With r²SCAN+SOC, we obtain for a (100)-oriented tetragonal Sc₄SbTe₃ surface (space group I4/mmm) (thickness t = 14.5 Å) (remark: doubtful: it includes the strain energy of another functional's geometry) a surface energy of 0.4 J m-2.